r²SCAN gives an O atom (bonded to 3 In; to 4 In without the defect; 1.66 Å from the defect) at interstitial H (charge +1; as a hydroxyl; nearest metals Ga at 2.5 Å, Ga at 2.6 Å, In at 2.7 Å, In at 2.8 Å and In at 2.9 Å) in amorphous In-Ga oxide (In:Ga = 2:1) (remark: not checked against measurements; a learned potential made the glass; without the cell's charged background, about 0.2 eV higher per unit of positive charge; with the core hole its sign may differ) an initial-state ΔBE(O 1s) vs. the O mean in the defect-free film of -0.24 eV and a change in the atom's initial-state O 1s binding energy on introducing the defect of -0.22 eV.